{"compound": "bare TiN(100)", "system": "RuO4 adsorbed on a full inhibitor layer of hexafluoroacetylacetone (enol) (bound by Hhfac → C5HO2F6* + ½ H2; 2.8 per nm²), less one molecule per cell,, 1.78 nm² cell", "method": "r2SCAN+rVV10", "closest approach of the molecule's O to any surface Ti atom [Å]": 1.74, "height of the precursor Ru atom above the topmost heavy atom of the undisturbed layer [Å]": -3.4, "Bader charge of the adsorbate [e]": -2.36}
{"compound": "amorphous HfO2 with 6.7 OH per nm²", "system": "reaction HfCl4 → HfCl3* + Cl* at a full inhibitor layer of FC6H4NH2 (bound by FC6H4NH2 + OH* → C6H5NF* + H2O; 3.3 per nm²), less one molecule per cell,, 1.19 nm² cell, gas at 10 Pa", "method": "transition-state theory on optB88-vdW//r2SCAN+rVV10", "remark": "not checked against measurements; one patch of a glass that a learned potential made; with estimated vibrations", "log10 of the forward rate constant from the adsorbed state (s⁻¹) at 250 °C": 0.4}
{"compound": "OH-terminated amorphous SiO₂ (4.1 OH nm⁻²)", "system": "triisobutylaluminium adsorbed on a full inhibitor layer of (dimethylamino)trimethylsilane (bound by SiMe3(NMe2) + H* → SiC3H9* + C2H7N; 2.8 per nm²), less one molecule per cell,, 1.45 nm² periodic slab model", "method": "ωB97M-V//r2SCAN+rVV10", "remark": "not checked against measurements; one patch of a glass that a learned potential made; the slab has a lower form", "molecular adsorption energy (negative if bound) [eV]": -1.23}
{"compound": "bare W(110) surface", "system": "reaction Mo(CO)6 → Mo(CO)5* + CO* at a full inhibitor layer of trimethoxy(phenyl)silane (bound by SiPh(OMe)3 → SiC9H13O3* + ½ H2; 1.3 per nm²), less one molecule per cell,, 1.48 nm² supercell, gas pressure 10 Pa", "method": "transition-state theory on optB88-vdW//r2SCAN+rVV10", "remark": "not checked against measurements; an upper limit; with estimated vibrations", "log10 of the net turnover frequency in s⁻¹ at 150 °C, neglecting competing reactions": 4.2, "log10 of the net turnover frequency in s⁻¹ at 250 °C, neglecting competing reactions": 4.2, "log10 of the net turnover frequency in s⁻¹ at 350 °C, neglecting competing reactions": 4.1}